At the PBEsol on HSE06 geometries level, Y_{Sn} in tetragonal rutile tin dioxide (charge +1, spin 1, about C2v symmetry, nucleus: Sn with 6 O at 2.04 to 2.09 Å, 3.66 Å from the atom with the most spin, mean of 4 alike) (remark: not a gapped ground state in this method; the isotropic part lacks core polarization) shows a Fermi contact term of the ¹¹⁹Sn hyperfine interaction of 18.4 MHz and an anisotropic ¹¹⁹Sn hyperfine coupling constant b (A∥ = a + 2b) of -0.50 MHz.